1. bcc Ta: DFT (r2SCAN) lattice parameter a 3.311 Å, crystal density 16.56 g/cm³, average nearest-neighbour interatomic distance 2.867 Å, min. internuclear distance 2.867 Å [experimental value: a = 3.31 Å (bcc), density 16600 kg/m³ (at STP)]
2. Cd1 Mg2 Se2 Te1(100) surface [No. 36], film 19.6 angstroms in thickness: hybrid DFT (HSE06) VBM depth below vacuum 6.39 eV
3. Ag1 Mg2 Y3 [No. 123], neutral vacant Mg site (VMg), cell size N_atoms = 24: HSE12s N(E) within ~0.4 eV of EF 0.821 states/eV per atom
4. Cu2 O4 Y1 [No. 88], Zr dopant on an Y site (ZrY), substitution level 1/4: PBEsol+DMFT largest long-lived d-shell local moment in the paramagnetic state 0.487 Bohr magnetons, max. d-shell μ_inst 0.886 Bohr magnetons